Computed values

When a sheet of Cu2TeBr6 [R-3] (2 layers) is calculated with DFT (LDA), the ionization energy is 6.1 eV.

We ran r²SCANh on SrCaLa2Ag2Te6 [Pm] and found that its calculated band gap is 1.6 eV.

When rhombohedral scandium(III) sulfide (Sc2S3) [R-3c] is calculated with hybrid DFT (HSE06), the lattice constant a is 6.454 Å, the lattice constant c is 17.55 Å, the density is 2.928 g/cm³, the mean distance to the nearest neighbour is 2.555 Å and the shortest distance between two atoms is 2.555 Å. In experiments on Sc2S3 (Fddd), the density is 2.91 g/cm³.

When LaYFe2CGe2 [Cm] is calculated with hybrid DFT (HSE06), the density of states within about 0.4 eV of the Fermi level is 0.344 states/eV per atom.

When the (11-20) surface of Ti6GaN [R-3] (7.7 Å film) is calculated with DFT-PBEsol, the calculated band gap is 0.0 eV.

When a neutral N vacancy defect (Vac_N) (site 1 of 2) in monoclinic Zr3W3N4 [C2] (30-atom cell, μ_i = μ_i(pure element)) is calculated with DFT (LDA) (remark: doubtful: it includes the strain energy of another functional's geometry), the defect formation energy is 3.5 eV.

We ran hybrid DFT (HSE06) on Fe-site Ti (Ti_Fe) in monoclinic ferric arsenate (on 1 of 8 sublattice sites) (remark: not the ground state) and found that its calculated widest gap near the Fermi level is 2.498 eV, its calculated gap between filled and empty levels is 0.226 eV, its net spin moment of the cell is 34 μB and its largest spin moment on one atom is 4.096 μB.

When tetragonal Zr3NbCu2 [P4/mmm] is calculated with hybrid DFT (HSE06), the calculated band gap is 0.0 eV.

We ran PET-MAD-S 1.6 (machine-learned potential) on a neutral Sb-on-Al antisite defect (Sb_Al) in orthorhombic InAlBSb3 [Imm2] (30-atom cell, μ_i = μ_i(pure element)) and found that its defect formation energy is 1.6 eV.

When Al-site Ge (Ge_Al) (site 2 of 2) in rhombohedral InAlSb2 [R3m] (on 1 of 8 sublattice sites) is calculated with DFT (r2SCAN) (remark: doubtful), the net spin moment of the cell is 0.333 μB and the largest spin moment on one atom is 0.050 μB.

We ran hybrid DFT (HSE06) on a neutral Na-on-Sr antisite in NaSr2RuO6 [P21/c] (40-atom cell) (remark: doubtful) and found that its calculated widest gap near the Fermi level is 0.498 eV.

We ran DFT-PBEsol on a neutral H interstitial (H_i) in monoclinic Ba2Pd6AlB [C2/m] (30-atom cell, μ_i = μ_i(pure element)) (remark: doubtful: it relaxed to a cell whose proportions differ from the given one's by over 8%) and found that its defect formation energy is -0.1 eV.

We ran MS1 on a (001) slab of orthorhombic NbPtAu [Cmcm] (d_slab = 4.6 Å) (remark: doubtful: it includes the strain energy of another functional's geometry) and found that its surface energy is 1.8 J/m2.

When a (110) film of Bi3SbS6 (about 8 Å thick (on the ordered crystal's own axes), with Te for the outermost S) is calculated with mTASK, the ionization energy is 5.0 eV.

When triclinic Zr12Ni4Si11Ge [P1] is calculated with r²SCAN+rVV10, the density of states within about 0.4 eV of the Fermi level is 0.463 states/eV per atom.

When the (11-20) surface of RuCo3Cu [R3m] (6.3 Å film) is calculated with DFT-PBEsol, the net moment is 1.0 μB/atom.

When MgPb7SeS7 [Cm] is calculated with DFT-PBEsol, the mean electron mass is 0.20 m_e.

When In-site Pb (Pb_In) in tetragonal TaNbIn [I4mm] (on 1 of 9 sublattice sites) is calculated with DFT (r2SCAN), the density of states within about 0.4 eV of the Fermi level is 0.686 states/eV per atom.

We ran DFT-PBEsol on a (100) slab of monoclinic Hf2Ti4In3 [C2/m] (d_slab = 6.9 Å) and found that its surface energy is 1.8 J/m2.

When a (100) slab of tetragonal HfZrSn [P4/nmm] (d_slab = 4.1 Å) is calculated with DFT-PBEsol, the surface energy is 1.8 J/m2.

When Pd6NiAl2 [Fmmm] is calculated with DFT (r2SCAN), the lattice constant a is 4.018 Å, the lattice constant b is 10.32 Å, the lattice constant c is 12.15 Å, the density is 9.901 g/cm³, the mean distance to the nearest neighbour is 2.535 Å and the shortest distance between two atoms is 2.512 Å.

We ran SCAN+rVV10 on a (10-11) slab of rhombohedral Li2CaAg2As2 [R-3m] (d_slab = 3.7 Å) and found that its density of states within about 0.2 eV of the Fermi level is 0.183 states/eV per atom.

When monoclinic Ba4LiCu2AgAs4 [Cm] is calculated with sX-LDA, the calculated band gap is 0.5 eV.

We ran DFT-PBEsol on a neutral Mo vacancy defect (Vac_Mo) in tetragonal MoRh2Al [P4/mmm] (32 atoms/cell) and found that its density of states within about 0.4 eV of the Fermi level is 0.527 states/eV per atom.